compound & space group & theory & volume [Å³ per atom] \\
\hline
orthorhombic Mg2Ta2W3N8 (magnesium tantalum tungsten nitride) & Cmcm, #63 & r²SCAN & 10.3 \\
rhombohedral K2La5In2Te6 (potassium lanthanum indium telluride) & R-3m, #166 & r2SCAN+rVV10 & 36.0 \\
rhombohedral Sc3V2C4 (scandium vanadium carbide) & R-3m, #166 & r²SCAN & 12.2 \\
orthorhombic In3RhS6 (indium rhodium sulfide) & Fdd2, #43 & rev-vdW-DF2 & 21.7 \\